DFT results

When YGaInN3 (P3m1) is calculated with DFT-PBE, the effective mass of electrons is 0.15 m_0.
We ran DFT-PBEsol on a sheet of Fe2SbPSe6 (on the lattice of Mn2SbPSe6) and found that its magnetic moment is 0.19 μB/atom.
We ran DFT (LDA) on cubic perovskite yttrium orthoaluminate and found that its computed VBM–CBM gap is 2.80 eV.
When sodium lanthanum titanate (I4̄2m, no. 121) (+2.4% biaxial strain in (001), no Poisson relaxation) is calculated with MS2, the E_strained − E_unstrained is 16.16 meV atom⁻¹ and the average in-plane stress (σ_xx + σ_yy)/2 (tensile > 0) is 9.021 GPa.
We ran SCAN on CuAuO2 (R-3m) and found that its density of states within about 0.2 eV of the Fermi energy is 0.433 states/eV per atom and its average Fermi velocity is 3.579 10⁵ m/s.
When intermetallic MoRu₂Al (Fm3̄m, no. 225) is calculated with DFT-PBE, the formation energy per atom is -0.30 eV per atom.
When TiSiO4 (F-43m) is calculated with DFT (LDA), the V/N is 20.1 Å3/atom.
We ran DFT-PBEsol on Li₂TaNbO₆ (lithium tantalum niobium oxide) (Fm3̄m, no. 225) (at a pressure of 5 GPa) and found that its computed direct band gap is 1.994 eV.
We ran revTPSS on Ag₁₂Sn₃Sb (silver tin antimonide) (Pmm2, no. 25) (-3% uniaxial deformation along [100]) and found that its density of states within about 0.4 eV of the Fermi energy is 0.253 states/eV per atom.
We ran DFT-r2SCAN on CdZn₃S₃Se (R3m, no. 160) (biaxial ε_∥ = +3%, (0001) plane) and found that its computed VBM–CBM gap is 1.75 eV.
When Li₂MnCl₄ (lithium manganese chloride) (Fmmm, no. 69) (biaxial ε_∥ = +1.5%, (001) plane) is calculated with DFT-PBEsol, the magnetic moment is 0.00 μB/atom.
When Pd₂Ni₂GeSi₃ (Pm, no. 6) (biaxial ε_∥ = -1.5%, (001) plane) is calculated with DFT-PBE, the longest Ge–neighbour distance in the first coordination sphere is 2.658 Å and the ε_⊥ (normal to the (001) plane) is 1.670 %.